Calculated properties

compound & space group & system & method & strain normal to the (0001) plane [%] \\
\hline
Sc$_{2}$Ge$_{2}$Te$_{5}$ & #164 & -0.75% biaxial strain in the (0001) plane & rev-vdW-DF2 & 0.577 \\
Co$_{3}$RuSi$_{4}$ & #146 & -0.75% biaxial strain in the (0001) plane & PBE & 0.599 \\
Zr$_{5}$Hf$_{2}$N$_{7}$ & #166 & -0.75% biaxial strain in the (0001) plane & PBE & 0.640 \\
Al$_{4}$Ti$_{8}$CN$_{3}$ & #164 & -2% biaxial strain in the (0001) plane & r²SCAN & 1.160 \\
δ2-molybdenum mononitride & - & +0.5% biaxial strain in the (0001) plane & PBEsol & -0.310 \\
SiO2 & P6222 & +2% biaxial strain in the (0001) plane & PBE & -2.422 \\
ZnIn2SiO6 & R-3 & +1% biaxial strain in the (0001) plane & PBE & -0.487 \\
β-molybdenum disilicide & #180 & +3% biaxial strain in the (0001) plane & PBE & -1.663 \\
SnPb$_{4}$Se$_{5}$ & #166 & +1% biaxial strain in the (0001) plane & PBEsol & -1.077 \\
YSc2In2N5 & R3m & -1% biaxial strain in the (0001) plane & PBEsol & 0.573 \\
PtTe & #166 & -1% biaxial strain in the (0001) plane & PBE+D3(BJ) & 1.315 \\
InAg & #156 & +2.4% biaxial strain in the (0001) plane & r²SCAN & -2.144 \\